Calculated properties

formula & symmetry & system & functional & remark & result \\
\hline
GaAl$_5$P$_6$ & P3m1 & neutral aluminum on the phosphorus site (site 5 of 6), supercell size: 36 atoms & HSE03 & doubtful: the moment doesn't fit the electron count, so bands are partly filled on this k-mesh & theoretical maximum gap around the Fermi energy 0.517 eV; theoretical energy gap between occupied and unoccupied states 0.000 eV; net spin magnetic moment per cell 1 μ_B; largest local spin magnetic moment μ$_{spin}$ 0.088 μ_B \\
WMoS3Se & Cm & sheet, 2 layers & PBE+D3(BJ) & - & average nearest-neighbour interatomic distance 2.422 Å; thickness excluding van der Waals radii 9.467 Å; average interlayer spacing 6.170 Å \\
B19 WIr & Pmma & (001) facet, 4.9 Å thick film & PBE & - & γ$_{surf}$ 2.44 J/m² \\
WMoSe2Te2 & P3m1 & neutral Se-on-Mo antisite, 24-atom cell & rev-vdW-DF2 & - & average outward breathing displacement of the defect's nearest neighbours 0.139 Å; largest displacement magnitude among host-lattice atoms 0.296 Å \\